r2SCAN+rVV10 run on RhRuZrLi (F-43m) finished: volume-normalized absorption cross-section of a small spherical particle in water, averaged over λ = 700–1350 nm = 2.8 μm² per μm³, volume-normalized absorption cross-section of a small spherical particle in water, averaged over λ = 400–700 nm = 15.7 μm² per μm³
DFT-r2SCAN run on Cd2Pt2Ba (I4/mmm) finished: volume-normalized absorption cross-section of a small spherical particle in water, averaged over λ = 700–1350 nm = 8.6 μm² per μm³, volume-normalized absorption cross-section of a small spherical particle in water, averaged over λ = 400–700 nm = 16.8 μm² per μm³